We ran r2SCAN ΔSCF on r2SCAN+rVV10 geometries on a C atom (bonded to O and 2 C, and to N of the surface) of intact adsorbed hexafluoroacetylacetone (enol) on (0001)-oriented β-Si3N4 with surface concentrations of 6.0 × 10¹⁴ NH2/cm² and 6.0 × 10¹⁴ NH/cm² (surface coverage 0.67 nm⁻²) (remark: not checked against measurements; at best metastable, as a reacted form is lower) and found that its C 1s BE shift from the C site in an isolated Hhfac molecule coordinated to O and 2 C (adjacent non-hydrogen atoms at 1.31, 1.36 and 1.52 Å) is -2.31 eV, its initial-state part of the C 1s shift (relative to C bonded to O and 2 C in gaseous Hhfac, 1.31, 1.36 and 1.52 Å from its heavy neighbours) is -1.40 eV and its final-state (screening) part of the C 1s shift (relative to C bonded to O and 2 C in gaseous Hhfac, 1.31, 1.36 and 1.52 Å from its heavy neighbours) is -0.91 eV. We ran scalar-relativistic r2SCAN on a two-atom system of uncharged Ar and Cd in free space (lowest electronic state found, relative to the separated-atom limit) (remark: not checked against measurements) and found that its interatomic potential at 0.25 Å is 9073.5 eV, its interatomic potential at 0.3 Å is 6061.8 eV, its interatomic potential at 0.35 Å is 4139.4 eV, its interatomic potential at 0.4 Å is 2896.1 eV, its interatomic potential at 0.5 Å is 1557.3 eV and its interatomic potential at 0.6 Å is 916.1 eV. When a pair made of the Hf vacancy and an interstitial H atom (V(Hf)–H(i)) in hafnon (HfSiO4) (charge 0, spin 1/2, about C1 symmetry, nucleus: H with 1 O at 0.97 Å, part of the defect, 2.74 Å from the atom with the most spin) is calculated with PBEsol on HSE06 geometries (remark: this charge is never the stable one), the ¹H isotropic hyperfine coupling constant is 0.00 MHz, the T(¹H) (A∥ = A_iso + 2T) is 2.24 MHz and the local spin population from Voronoi analysis is 0.000 electrons. We ran r2SCAN with semicore states on a Ga atom (bonded to 5 O at 1.87 to 1.97 Å) in amorphous mixed oxide of indium, gallium and zinc in the atomic proportions 3:1:2 (no defects, quench #6) (remark: such values missed their lab check; a learned potential made the glass) and found that its ⁷¹Ga quadrupolar coupling constant C_Q is 5.3 MHz.